First-principles data

formula  symmetry  case  method  remark  result
OsSi  Pm-3m  free-standing 1.46 nm thick (110) film, number of atomic layers N = 7  RPBE on rescaled r²SCAN geometries  this method missed its lab check on elements' work functions  work function Φ 4.92 eV
Cl/Ir(100) with 20.4 Cl atoms nm⁻² adsorbed on the originally clean surface  -  surface area of 1.18 nm² per cell  RPBE//r²SCAN+rVV10  a rebuilt layer, which a real surface needn't reach; r2SCAN+rVV10 missed its lab check on level shifts; r2SCAN+rVV10's magnetism here may be an artefact  WF 7.00 eV; work function change relative to the unmodified surface 1.60 eV
F/Pd(111) with 30.5 F atoms nm⁻² adsorbed on the originally clean surface  -  surface area of 0.79 nm² per cell  rev-vdW-DF2//r²SCAN+rVV10  a rebuilt layer, which a real surface needn't reach; its electronic state is in doubt; r2SCAN+rVV10 missed its lab check on level shifts; r2SCAN+rVV10's magnetism here may be an artefact  WF 6.70 eV; work function change relative to the unmodified surface 1.20 eV
Br/Ru(10-10) with 6.5 Br atoms nm⁻² adsorbed on the originally clean surface  -  surface area of 0.92 nm² per cell  RPBE//r²SCAN+rVV10  r2SCAN+rVV10 missed its lab check on level shifts; r2SCAN+rVV10's magnetism here may be an artefact  WF 4.47 eV; work function change relative to the unmodified surface -0.10 eV
adlayer of Al(CH3) on the Al-terminated (110) surface of D0₂₃-type ZrAl3  -  in-plane cell area 1.47 nm²  rev-vdW-DF2  lies above a mixture of thinner and denser layers in rev-vdW-DF2  WF at 2.7 per nm² 4.25 eV; mean Bader charge per adsorbate at 2.7 per nm² -0.02 e